When orthorhombic CdTe (010) [Pbca] (9.2 Å thick layer) is calculated with WC (remark: doubtful: it includes the strain energy of another functional's geometry), the E_surf is 0.16 J/m².
We ran DFT (r2SCAN) on rhombohedral S₃V₂ [R3̄c] and found that its computed energy band gap is 0.00 eV.